First-principles data

## NaAuGe3 (space group I4mm)
r²SCAN results
enthalpy of formation: -0.08 eV atom⁻¹

## SrRhP (space group #198), (520)-oriented surface
r²SCAN results
surface formation energy: 1.15 J m-2

## Zn2TeS (space group #122)
a fit to the RPA's screening (on r2SCAN's bands) results
reciprocal screening length: 1.23 Å⁻¹

## Zr2Mn3Ni (space group P63/mmc), double counting: fixed, bands: r2scan, kelvin: 600
r2SCAN+DMFT at 600 K with a fixed double counting results
change in resistivity ρ on lowering the assumed scattering rate from Γ to Γ/10: 9 %
paramagnetic DMFT electronic thermal conductivity at 600 K: 12.3 W/m-K

## Ti4CoBi2 (space group #140)
r²SCAN results
enthalpy of formation: -0.33 eV atom⁻¹

## BaPd5Ge3 (space group #63)
r²SCAN results
atomic volume: 18.8 Å³/atom

## PdPtB (space group #43)
r²SCAN results
B_0: 230 GPa

## MgZn2S3 (space group #36)
derived from AMSET without the carriers' screening of phonons (r2SCAN's bands fitted to HSE06's, with spin-orbit coupling), and from the phonons' Boltzmann equation (r2SCAN+rVV10) results
p-type zT_max at 600 K with κ_lat extrapolated from 300 K: 0.078